Formula & Symmetry & System & Method & Result \\
\hline
monoclinic Ag2Cd2Ga2Te3Se3 & C2 & gap: G0W0, wavelength: 248, period: 100, width: 30, height: 150 & r²SCAN with the gap of G0W0@r²SCAN, with independent particles & film RI at 248 nm 2.80; film extinction coefficient at 248 nm 1.57 \\
rhombohedral CaNbN2 & R-3m & - & r²SCAN & mass density 5.53 g/cc; energy above the convex hull of competing phases 18 meV/atom; atomization energy per atom 5.89 eV atom⁻¹; total DOS at the Fermi energy 0.41 per eV per atom \\
Ba5O4 & I4/m & - & r²SCAN+rVV10 & calculated energy band gap 0.00 eV \\
triclinic Na5Ge2Se5 & P-1 & - & HSE06 & calculated direct band gap 2.14 eV; calculated SOC-corrected band gap 2.12 eV \\
tetragonal MgB2Se4 & I-4 & - & r²SCAN+rVV10 & K0 63 GPa \\
cubic Mn7Co & Im-3m & - & Meep, on r²SCAN & wire-grid polarizer extinction ratio at 193 nm 10.6 dB; wire-grid polarizer transmittance at 193 nm 24 % \\
orthorhombic WMo3Re4 & Pmm2 & - & PBEsol with the coupling to phonons & electronic specific heat coefficient γ 42.07 mJ/(mol K²) \\
orthorhombic YZrTaN4 & Pnma & - & GGA-PBEsol & mass density 6.90 g/cc; energy above the convex hull of competing phases 80 meV/atom \\